DFT results

| Compound | Symmetry | Functional | Result |
|---|---|---|---|
| C$_{10}$H$_{24}$GaN$_{3}$ | P$\bar{1}$ | r2SCAN+rVV10 shifted to the HSE06 gap | RI at 589 nm (along b) 1.63; refractive index for 589 nm light polarised at an angle of 31° to the a-axis 1.64; principal refractive index at 589 nm (axis inclined 51° to c) 1.65 |
| Ca2InBiN | P4/mmm | DFT (r2SCAN) | In–N nearest-neighbor distance 2.34 angstrom; Ca–N nearest-neighbor distance 2.47 angstrom; Ca–Bi nearest-neighbor distance 3.40 angstrom |